Simulation summary

* GaB3N4 in Imm2, no. 44, under an applied pressure of 3 GPa: GFN1-xTB (tight binding) computed band gap 0.64 eV